Computed values

At the HSE06 on r2SCAN geometries level, an O atom (bonded to 2 In, 1 Ga and 1 Zn; 3.33 Å from the defect) at interstitial H (charge -1; as H on metal; nearest metals Ga at 1.7 Å, Zn at 1.7 Å, Zn at 2.8 Å, Ga at 3.1 Å and Zn at 3.2 Å) in amorphous InGaZnO4 (remark: such values missed their lab check; a learned potential made the glass; usually not the lowest form at this charge) shows a ¹⁷O quadrupole coupling C_Q (eQV_zz/h) of 2.46 MHz.
According to CCSD(T)//ωB97X-D3(BJ), the gas-phase dissociative ionization e⁻ + In(allyl)2 → In(allyl) + allyl⁺ + 2 e⁻ (remark: not checked against measurements; a structure keeps a stray imaginary mode) has a 0 K thermochemical limit for the reaction of 8.40 eV.
According to HSE06 + Boltzmann transport with a constant relaxation time, LaNiZn in P-62m (after r2SCAN structural relaxation) (remark: the same calculation in r2SCAN missed its lab check on Hall coefficients for a constant mean free path) has an ordinary low-field Hall coefficient R_H for B ∥ a at 295 K (negative for electrons) of -2.75 ×10⁻¹⁰ m³/C, an ordinary Hall resistivity per unit field ρ_H/B at 295 K for weak B along c (negative for electron-like conduction) of -0.007 ×10⁻¹⁰ m³/C and a direction-averaged initial slope dρ_H/dB of the ordinary Hall resistivity at 295 K (negative if electron-like) of -1.83 ×10⁻¹⁰ m³/C.
According to transition-state theory on r2SCAN+rVV10, the reaction MoF6 → MoF5* + F* on bare cubic TaN(100), distorted (surface cell area 1.54 nm², p = 10 Pa) (remark: this method missed its lab check on sticking probabilities; a lower path may exist; a structure isn't fully relaxed; its electronic state is in doubt; the ideal slab's distortion is peculiar to this cell) has a log10 of net reaction events per site per second at 150 °C, disregarding competing reactions of 4.2, a log10 of net reaction events per site per second at 250 °C, disregarding competing reactions of 4.2, a log10 of net reaction events per site per second at 350 °C, disregarding competing reactions of 4.2 and a log10 of net reaction events per site per second at 450 °C, disregarding competing reactions of 4.1.
At the ωB97M-V/SMD//B3LYP-D4 level, the second transition state in the aqueous cleavage of the Si-N bond of Si(OH)3-NHSiH3 (a cluster model of silicon nitride) by HF with acetic acid (3 further explicit waters, etchant at 1 mol/L, its parts already together, associative path; at this point: Si-N breaks) shows a Wiberg bond index (WBI) for the Si-N bond to the departing group of 0.20, an intrinsic atomic orbital partial charge on the central silicon atom of 1.94 e and an IAO partial charge of the leaving nitrogen atom of -0.98 e.
At the ωB97X-D3(BJ) level, the reactant complex of the gas-phase ligand exchange Al(CH3CH(CH3)O)(CH3)2 + Zn(C2H5)2 → Al(C2H5)(CH3)2 + Zn(CH3CH(CH3)O)(C2H5) (singlet) shows a ΔS(298 K, 1 bar) relative to separated reactants of -211.3 J/(mol K), a length of the additional Al-C bond between the two reactants of 2.68 angstrom, a MBO of the extra Al–C bond between the two reactants of 0.19 and a Hirshfeld fragment charge (first reactant) of 0.03 e.
According to LDA, 4H-AgNbO3 (fully relaxed) (remark: not checked against measurements; the 4H hexagonal cell's phonons weren't tested) has an energy relative to perovskite of 352.4 meV per formula unit.
At the harmonic transition-state theory on optB88-vdW//rev-vdW-DF2 level, AlCl* + H* → Al* + HCl* on the Al-terminated Al3Ta(110) surface (remark: the same calculation in rev-vdW-DF2 missed its lab check on barriers; probably too high; only an estimate, as no saddle converged) shows a log₁₀(k_1/s⁻¹), forward step, per site with θ = 1 for each adsorbed reactant, T = 200 °C of 1.8, a log₁₀(k_1/s⁻¹), forward step, per site with θ = 1 for each adsorbed reactant, T = 300 °C of 4.1, a log₁₀(k_1/s⁻¹), forward step, per site with θ = 1 for each adsorbed reactant, T = 400 °C of 5.8 and a log10 of the backward rate constant in site⁻¹ s⁻¹ at 300 °C and unit coverages of 12.3.
According to PBE0-D3(BJ)/SMD//B3LYP-D4, the aqueous cleavage of the Sn-O bond of Sn(CH3)(OH)2-OSn(OH)2CH3 (a cluster model of a tin-oxo resist) by HF2⁻ (3 additional explicit water molecules, 1 M etchant, pathway in which the metal first binds the incoming group) (remark: this method missed its lab check; the change with temperature is unreliable; the metal has fewer neighbors than in many solids, so may react far more easily than its film; the metal may hold too few waters; ωB97M-V's barriers on metals are below measured ones; forms with a further bridge, which can be much lower, were left out) has a log10(k_Eyring/s⁻¹) per bond at 80 °C with 1 mol/L etchant of 8.7.
According to RPBE on rescaled rev-vdW-DF2 geometries, one W atom replacing one Al atom 2.8 Å under the Al-terminated (100) face of RuAl (remark: the same calculation in rev-vdW-DF2 missed its lab check on pure metals) has a substitution energy of W for Al relative to bulk W and bulk Al of 0.58 eV and an energy of segregation from the corresponding site 5.8 Å deep to this site (negative if favorable) of 0.29 eV.
According to r2SCAN ΔSCF on r2SCAN+rVV10 geometries, a surface Ru atom (bonded to H and 9 Ru, and to P of the adsorbate; 1.1 Å below the adsorbate-free surface's top heavy atom) beside reacted PH3 (split into PH2 (on Ru) and H (on Ru)) on 0.25 ML O(hcp)/Ru(0001)-(2×2) (θ = 0.99 nm⁻²) (remark: its lab check passed, but had no case like this; other products may be lower) has a binding energy of the Ru 3d5/2 photoemission line (zero at the Fermi level, calibrated using one measured line) of 279.67 eV, a Ru 3d5/2 chemical shift referenced to the substrate's own Ru 3d5/2 line of -0.32 eV, an initial-state component of the Ru 3d5/2 binding energy shift with respect to the substrate line of -0.36 eV and a final-state component of the Ru 3d5/2 CLS (referenced to the substrate line) of 0.04 eV.
At the PBE0-D4//rev-vdW-DF2 level, the sublimation 1/4 Zn4(OtBu)4(Et)4(s) → ZnC6H14O(g) (type: molecular crystal, space group: P-1, Z (primitive): 2, model: ordered (actual crystal disordered)) (remark: the same calculation in rev-vdW-DF2 missed its lab check on differences between like compounds) shows an E_sub (no ZPE or thermal corrections) of 157.8 kJ/mol and a sublimation enthalpy at 298 K from the static energy with a −2RT correction of 152.8 kJ/mol.
At the LDA level, tetragonal (P42/nmc) Hf0.5Zr0.5O2 with Al on 6.25% of the cation sites and compensating vacancies on 1.56% of the O sites (clamped to the polar phase's (111) plane at +2% biaxial strain, in its own lowest orientation, one quasi-random Hf15Zr15Al2O63 cell) (remark: not checked against measurements; the tetragonal cell is distorted, and is tetragonal only on average) shows a shortest edge length of the pseudo-cubic unit cell of 5.029 angstrom, a pseudocubic lattice parameter b_pc, with a_pc ≤ b_pc ≤ c_pc of 5.031 angstrom and a longest edge of the pseudocubic cell of 5.153 angstrom.
According to RPBE ΔSCF on r2SCAN+rVV10 geometries, an O atom (in ClMoO2; bonded to Mo, and to Pt of the surface) of the adsorbed product of the step MoO2Cl2 → MoO2Cl* + Cl* on pristine Pt(111) (θ = 0.94 nm⁻²) (remark: not checked against measurements; the program warned about the relaxation's electronic state; the product may have lower forms) has a chemical shift of the oxygen 1s binding energy relative to oxygen bonded to molybdenum in MoO2Cl2 vapour, corrected by adding the work function of the adsorbate-free surface of -2.88 eV.
At the r2SCAN+rVV10 level, a stack of α-In2Se3-type In2S3 (fourfold side down), α-In2Se3-type In2S3 (fourfold side down) and α-In2Se3-type In2S3 (fourfold side up) (bottom to top) in AbBcA BaAcB AcBbA stacking (stacking sequence read from the bottom up, capital letters denote anions) (remark: not checked against measurements; rough, as the gap is nearly or fully closed) shows an interlayer binding energy per unit area per interface of 16.04 meV Å⁻², a potential step ΔV (upper minus lower vacuum) of -1432.1 mV and a 2D electric polarization along the upward surface normal of -12.68 pC/m.
According to DD-PBE0 on HSE06 geometries, Ir_Si in low quartz (silicon(IV) oxide) (charge +2, spin 1/2, about C2 symmetry, nucleus: Ir with 4 O at 1.77 to 1.80 Å, part of the defect and with the most spin) (remark: transition-metal guests' couplings missed their lab check; much of the isotropic part may be the PAW potential's error; the PAW potential made test molecules' isotropic parts too large; the orbital term is left out, and may be large; the isotropic part lacks core polarization) has an isotropic ¹⁹³Ir hyperfine coupling a of -124 MHz.
At the r2SCAN on HSE06 geometries level, a vacancy of O in monoclinic HfO2 in P21/c (charge +1, spin 1/2, on the O site with 3 Hf at a mean 2.08 Å, about C1 symmetry, nucleus: Hf with 6 O at 2.03 to 2.22 Å, 3.44 Å from the atom with the most spin) (remark: hardly checked against measurements for such a metal; the orbital term is left out, and may be large; the isotropic part lacks core polarization) shows an isotropic hyperfine coupling constant of ¹⁷⁷Hf of 60.7 MHz and an axial part (A∥ − A_iso)/2 of the ¹⁷⁷Hf hyperfine tensor of 8.52 MHz.
At the r²SCAN level, a Ga atom (bonded to 5 O at 1.85 to 1.98 Å) in non-crystalline In–Ga–Zn oxide with [In]:[Ga]:[Zn] = 3:2:1 (no defects, quench #1) (remark: such values missed their lab check; a learned potential made the glass) shows a C_Q(⁷¹Ga) of -10.4 MHz and a quadrupole asymmetry parameter η of 0.50.
According to HISS, oxygen interstitial defect in a-In-Ga-O, In/Ga = 2/1 (peroxide dumbbell when relaxed at charge 0, O–In bonds of 2.14/2.15 Å at one end and 2.27/2.28/2.63 Å at the other) (remark: a learned potential made the glass; not checked against measurements, and a related check on crystals missed; a single hole may be bound too weakly; one site in one model; includes a lasting rearrangement of the glass; a lower form of another sort isn't counted) has a (0/−) acceptor level below the conduction band of -0.03 eV and an acceptor ionization energy (0/−) of 3.29 eV.
According to PBE0-D3(BJ)/SMD//B3LYP-D4, the aqueous cleavage of the Si-O bond of Si(OH)-O at a bridgehead of the cage Si(OSiH2O)3SiH (a cluster model of SiO2) by acid hydrolysis with H3O⁺ (3 further explicit waters, etchant at 1 mol/L, associative path) (remark: this method missed its lab check; probably too high, as the hydronium must stay beside the bond) has an activation free energy at 25 °C (largest rise from the reactants or any earlier minimum) of 91.4 kJ/mol and a log10(k_Eyring/s⁻¹) per bond at 25 °C with 1 mol/L etchant of -3.2.
At the ωB97M-V//r2SCAN+rVV10 level, atomic Cl adsorbed on fluorinated hexagonal La2O3(0001), with 15.0 F per nm² (θ = 0.83 nm⁻²) (remark: not checked against measurements; one of several forms of this termination; the surface is metastable, as it has a lower form) shows an adsorbate binding energy E_b (more negative = stronger binding) of -1.23 eV and an E(adsorbate/surface) − E(surface) − ½E(Cl2) of 0.02 eV.
According to CCSD(T)//PBE0-D3(BJ), the gas-phase reaction AlH → Al + H (remark: not checked against measurements) has a reaction enthalpy for bond cleavage at 298 K of 300.5 kJ/mol.
At the r2SCAN+rVV10 level, the etch step (*Ge)2(*GeCl)GeCl + H(g) → (*Ge)(*GeCl)GeHCl + *Ge• (H• breaking the Ge-Ge back bond) on Cl-terminated Ge(100)-(2×1), one Cl per dimer atom (1.28 nm² surface cell) (remark: this method missed its lab check on barriers; no saddle was found; semilocal DFT tends to lower or remove radicals' barriers) shows an activation barrier relative to the initial state of 0.00 eV.
According to optB88-vdW//rev-vdW-DF2, the reaction chain-C6* → CCCCC* + C* on Al/Ni-terminated NiAl(110) (chain-C6: a chain of bare carbon atoms) (remark: the same calculation in rev-vdW-DF2 missed its lab check) has an intrinsic activation energy of the surface step, from the adsorbed reactant of 1.44 eV.
According to r2SCAN+rVV10, the reaction [CHO2]* + MoCl5 → Cl* + [CHO2]MoCl4* at a full inhibitor layer of HCOOH (bound by HCOOH → CHO2* + ½ H2; 7.4 per nm²), less one molecule per cell, on bare W(110) surface (1.48 nm² supercell) has a TS bond length of the reacting Mo–O pair of 2.07 angstrom, a TS bond length of the reacting Mo–Cl pair of 3.01 angstrom and a TS bond length of the reacting Cl–W pair of 2.35 angstrom.
At the B2GP-PLYP-D3(BJ)//ωB97X-D3(BJ) level, the gas-phase dissociative ionization e⁻ + SnCl2(PMe3) → SnCl(PMe3) + Cl⁺ + 2 e⁻ (remark: not checked against measurements) shows a 0 K thermochemical limit for the reaction of 16.88 eV.
According to r²SCAN, a suspended (001)-oriented film, 1.18 nm in thickness, of NbAs (niobium monoarsenide) in I41md (8 atomic planes, different top and bottom terminations (top: Nb), ordered array of 8.3 Cl adatoms per nm² on the upper surface, at 300 K, current flow in the better-conducting in-plane ⟨100⟩ direction) (remark: not checked against measurements) has a width-normalized ballistic conductance at ΔE_F = -0.2 eV of 8.68 G₀/nm, a width-normalized ballistic conductance at ΔE_F = -0.1 eV of 8.31 G₀/nm, a width-normalized ballistic conductance at ΔE_F = +0.1 eV of 5.99 G₀/nm and a width-normalized ballistic conductance at ΔE_F = +0.2 eV of 3.74 G₀/nm.
According to HSE06 + Boltzmann transport with a constant mean free path, YMgPd in P-62m (after r2SCAN structural relaxation) (remark: not checked against measurements) has an orbital MR (B ⊥ I, Bλ = 100 T nm, three-axis average) of 3.6 %, an orbital MR (B ⊥ I, Bλ = 1000 T nm, three-axis average) of 65 %, a longitudinal orbital MR ratio [ρ(B) − ρ(0)]/ρ(0) at Bℓ = 100 T nm, three-axis mean of 2.2 % and a longitudinal orbital MR ratio [ρ(B) − ρ(0)]/ρ(0) at Bℓ = 1000 T nm, three-axis mean of 32 %.
According to rev-vdW-DF2, CF3C(O)O adsorbed on Ir(211) (remark: this method missed its lab check) has a formation energy relative to H2O(g), CH4(g), HF(g) and H2(g) of 3.09 eV.
At the HSE06 level, a Ge dangling bond back-bonded to three Ge atoms near the GeO2/Ge(001) interface (0.9 Å into the Ge from interface 1, total charge +1, reaction: Ge-H + H on an anion → bare Ge + H2) (remark: one path at one site in one model; not checked against measurements) shows a ΔE_rxn of 1.36 eV.
According to r²SCAN, W on an interstitial site at the Shockley partial with a 90° angle between Burgers vector and dislocation line in Si (elemental silicon) in Fd-3m (Burgers vector 1/6⟨112⟩, line along ⟨110⟩, glide plane (111), core structure: glide set, with the double-period reconstruction, one defect per 15.4 Å of line) (remark: not checked against measurements) has a (+1/0) transition level above the bulk valence band maximum for the defect at the dislocation core of 0.11 eV and a bulk defect level (+1/0) above E_v of 0.12 eV.
At the transition-state theory on RPBE with PBEsol's prefactor level, an isolated Ru adatom at the B-type step (triangular microfacet) on Rh(111) (remark: the same calculation in r2SCAN+rVV10 missed its lab check on barriers; the adatom is metastable, as it's lower once it enters or rearranges the surface; functionals disagree on its spin; the prefactor is assumed, and may be tenfold off; only a scale, as the barrier is under 3 kT) shows a Γ_ex per path for step descent at 25 °C of 1.4e+11 s⁻¹, a Γ_ex per path for step descent at 100 °C of 2.6e+11 s⁻¹, a Γ_ex per path for step descent at 250 °C of 5e+11 s⁻¹ and a Γ_ex per path for step descent at 400 °C of 7.2e+11 s⁻¹.